{"compound": "[Ge(HPO4)(H2PO4)(OH)3(H2O)]²⁻ anion in water", "system": "octahedral, singlet, ligand bound by 2 phosphoryl O, protonated at phosphoryl O ×3; ligand, in any protonation state: phosphate", "method": "ωB97M-V/SMD//B3LYP-D4 with no outer waters", "lowest Wiberg bond order from Ge to the ligand's phosphoryl O": 0.48, "highest Wiberg bond order from Ge to the ligand's phosphoryl O": 0.51, "lowest Wiberg bond order from Ge to hydroxide": 0.57, "highest Wiberg bond order from Ge to hydroxide": 0.64, "Wiberg bond order from Ge to water": 0.35}